r2SCAN on r2SCAN+rVV10 geometries predicts that a surface Zr atom (bonded to 6 O, and to O of the adsorbate; 1.3 Å below the adsorbate-free surface's top heavy atom) beside intact adsorbed EtOH on pristine monoclinic ZrO<sub>2</sub>(-111) (coverage = 0.75/nm2) has a Bader effective charge of zirconium in the ground state of 2.65 e and a final-state Bader charge of Zr, including the core-hole charge of 2.70 e.
r2SCAN gives a defect pair of carbon at the oxygen position and fluorine at the oxygen position in HfO<sub>4</sub>Zr (space group Pc) (polar orthorhombic phase, Hf and Zr in alternate (001) planes, charge +1, on the O site with 2 Zr at 2.04 to 2.16 Å and 1 Hf at 2.13 Å and the O site with 2 Hf at 2.04 to 2.13 Å and 1 Zr at 2.17 Å, atom: Zr with 5 O at 2.06 to 2.14 Å, 1 C at 2.15 Å and 1 F at 2.46 Å, 2.2 Å from the defect) a ground-state partial charge on zirconium from Bader analysis of 2.51 e and a Δq<sub>Bader</sub>(Zr) relative to the pristine bulk of -0.16 e.